DFT results

* lithium niobate-type ZnGeO3: MS-B86bl average volume per atom 10 Å³/atom
* palladium platinum germanide (Pd3Pt3Ge8) (P2/m, #10), 100% unlike-species pairs, P2/m ordering: r²SCAN average volume per atom 18 Å³/atom
* WInO4 (Cmmm): MACE-MPA-0 (machine-learned potential) (remark: doubtful: it relaxed to a cell whose proportions differ from the given one's by over 8%) average volume per atom 13 Å³/atom
* CuAgAs2O4 (P1, #1): GGA-PBEsol average volume per atom 15 Å³/atom
* Sn4Se3Te (Cmmm), +1.2% biaxial strain in the (010) plane: GGA-PBEsol average volume per atom 28 Å³/atom
* Zr-Pt-Ga compound ZrPtGa (P-62m, #189): r²SCAN average volume per atom 18 Å³/atom
* palladium chromium selenide (PdCrSe4) (P2/m, #10), spin polarisation off: rev-vdW-DF2 average volume per atom 20 Å³/atom
* niobium germanide (Nb5Ge3) (I4/mcm, #140), (100) plane strained biaxially by +0.5%: r²SCAN average volume per atom 17 Å³/atom